{"compound": "clean Cu(111) surface", "system": "Cl atom (bonded to W) of intact adsorbed WCl5, coverage = 1.14/nm2", "method": "r²SCAN ΔSCF on r²SCAN+rVV10 geometries", "remark": "not checked against measurements; may be in another magnetic state", "initial-state part of the Cl 2p3/2 shift (relative to Cl bonded to H in gaseous HCl, after adding the adsorbate-free surface's work function) [eV]": -0.55}